| Formula | Space group | Case | Functional | Remark | Result |
|---|---|---|---|---|---|
| RhNiTi2Sb2 | R3m | - | r2SCAN+rVV10 | the magnetic order is undecided | maximum local magnetic moment 0.46 μ_B; saturation magnetic polarisation Js 0.00 T; Fermi-level spin polarization magnitude 0.00 %; E(lowest non-FM order) − E(FM) -3 meV per magnetic atom |
| RhTbGe | Pnma | - | DFT (r2SCAN) | 4f moments left out | net spin moment 0.00 μ_B/atom |
| hcp Hf | - | - | DFT (r2SCAN) | −4.03 eV and −3.24 eV on other faces | r²SCAN ΔE_ads(O) -3.88 eV |
| Ti4AlC3 | P63/mmc | (10-10) surface | DFT (LDA) | - | work function φ 4.22 eV |
| Sn4Ru4GdSb2 | I-42m | (213)-oriented surface | DFT (r2SCAN) | - | surface energy γ 1.40 J/m^2 |
| Mg7SiN6 | Ibam | - | DFT (r2SCAN) | - | r2SCAN high-frequency relative permittivity 4.84 |
| NbNi4 | I4/m | - | DFT (r2SCAN) | - | ΔHf -0.17 eV atom⁻¹ |
| Zn16PdY2 | R3m | - | DFT (r2SCAN) | - | calculated VBM–CBM gap 0.00 eV |
| Sn2Ti3O10 | P-42_1m | - | r2SCAN+rVV10 | - | crystal density 5.44 g/cm^3; energy relative to competing phases 23 meV/atom; cohesion energy 6.13 eV atom⁻¹ |
| TcIn8As7S32 | I-4 | - | DFT (r2SCAN) | - | volume 26.5 Å3/atom |
| Al6IrPr | P4/mmm | (001)-oriented surface | DFT (r2SCAN) | - | work function φ 3.48 eV |
| Ca2CuGa | P21/m | - | DFT (r2SCAN) | - | minimum anti-site pair energy 0.17 eV |
| Zn2CaP2 | P-3m1 | (10-11)-oriented surface | r2SCAN+rVV10 | - | surface energy γ 0.71 J/m^2 |
| Mo5GdO8 | P2_1/c | - | DFT (r2SCAN) | - | B0 200 GPa |
| Fe3CuSr4O12 | Im-3m | - | r2SCAN+U | - | rigidity modulus 87 GPa; Young's modulus 218 GPa |
| NiFe2B | Pnma | (011)-oriented surface, slab: large | DFT (r2SCAN) | - | r²SCAN ΔE_ads(O) -0.875 eV |